{"formula": "zinc telluride (ZnTe)", "sg": "F-43m", "case": "interstitial H at the core of the 30° Shockley partial dislocation with Te core atoms, Burgers vector 1/6⟨112⟩ on the (111) glide plane, line ∥ ⟨110⟩, lowest core energy found, defect spacing 17.3 Å along the line", "xc": "r²SCAN", "dNN(H) at the dislocation core, q = +1 [Å]": 1.69, "net atomic charge of H at the dislocation core from Löwdin population analysis, charge state +1 [e]": 0.00, "separation between the most favourable binding site and the centre of the dislocation core in charge state +1 [Å]": 1.9, "excess Voronoi volume of its most stable site in the clean dislocation core, for charge state +1 [%]": 0.7}
{"formula": "Mo", "sg": "Im-3m", "case": "H_i at the ⟨100⟩ edge dislocation, ⟨100⟩(011) slip system, dislocation line along ⟨011⟩, one defect every 8.9 Å along the dislocation", "xc": "GGA-PBEsol", "dNN(H) at the dislocation core [Å]": 1.94, "Löwdin charge on H at the dislocation core [e]": -0.17, "core-centre distance of the minimum-energy site [Å]": 1.8, "excess Voronoi volume of the lowest-energy site, evaluated in the undecorated dislocation core [%]": 13.5}